crystal	space group	case	functional	remark	result
gas-phase dissociation Cu(OH)(dmap)⁺ → Cu(dmap) + OH⁺	-	dmap: 1-dimethylamino-2-propoxo	ωB97M-V//ωB97X-D3(BJ)	not checked against measurements; a ground state's spin is unsure; the ion is at best metastable	E_diss at 0 K 8.00 eV
Ag at the coincidence interface of Cu(111) with cubic (3C) SiC(111) terminated by Si	-	one solute atom per 0.72 nm², matched at 13:9 surface cells, rotated by 13.9°, SiC strained by -1.4% and -1.4%	RPBE	not checked against measurements; an idealized interface, with no sites tried inside the SiC	segregation energy at the most stable site, relative to a substitutional site in bulk Cu (negative = favorable segregation) -0.12 eV
the gas-phase dissociative ionization e⁻ + HOF → OH + F⁺ + 2 e⁻	-	-	B2GP-PLYP-D3(BJ)//ωB97X-D3(BJ)	not checked against measurements	thermochemical reaction threshold ΔE(0 K) 19.22 eV
Hf2CoP	P21/m, No. 11	r2SCAN structure, axes b < a < c	hybrid DFT (HSE06)	-	ρλ (constant λ, from direction-averaged σ) 15.9 ×10⁻¹⁶ Ω m²